DFT results

| Compound | System | Theory | Remark | Quadrupole interaction constant C_Q of the ⁷¹Ga nucleus [MHz] |
|---|---|---|---|---|
| amorphous indium gallium oxide with an atomic In:Ga ratio of 1:5 | Ga atom (bonded to 5 O; 3.92 Å from the defect) at interstitial H (charge +1; as a hydroxyl; nearest metals Ga at 2.3 Å, Ga at 2.6 Å, Ga at 2.8 Å, Ga at 2.8 Å and Ga at 2.8 Å) | HSE06 on r2SCAN geometries | such values missed their lab check; a learned potential made the glass | 11.5 |
| amorphous indium gallium oxide with an atomic In:Ga ratio of 1:2 | Ga atom (bonded to 5 O; 3.71 Å from the defect) at an O vacancy (charge 0; the missing O was bonded to 1 In and 2 Ga; nearest metals In at 1.7 Å, Ga at 1.8 Å, Ga at 2.8 Å, Ga at 3.1 Å and In at 3.3 Å) | LAK on r2SCAN geometries | such values missed their lab check; a learned potential made the glass; includes a lasting rearrangement of the glass | 24.9 |
| amorphous gallium zinc oxide with an atomic Ga:Zn ratio of 5:1 | Ga atom (bonded to 4 O; 3.14 Å from the defect) at an O vacancy (charge 0; the missing O was bonded to 3 Ga; nearest metals Ga at 1.5 Å, Ga at 1.7 Å, Ga at 2.4 Å, Ga at 3.1 Å and Ga at 3.4 Å) | LAK on r2SCAN geometries | such values missed their lab check; a learned potential made the glass | 17.4 |
| In-Ga-Zn oxide (amorphous, 1:4:1 metal atomic ratio) | Ga atom (bonded to 5 O at 1.84 to 2.07 Å), melt-quench model no. 3, without defects | r2SCAN with semicore states | such values missed their lab check; a learned potential made the glass; the sign means little, as η is near 1 | -10.8 |